{"compound": "PdTeO3", "space_group": "P21/m", "method": "DFT-LDA", "average electron effective mass [m_0]": 0.72}
{"compound": "trigonal CoC₆N₆H₃", "space_group": "No. 162", "method": "r2SCAN meta-GGA", "remark": "doubtful", "average electron effective mass [m_0]": 2.45}
{"compound": "Lu2Hf2O7", "space_group": "C2/m", "method": "LAK", "average electron effective mass [m_0]": 0.45}
{"compound": "cubic Mg₂S₄Sn", "space_group": "No. 227", "method": "HSE06 hybrid DFT", "average electron effective mass [m_0]": 0.17}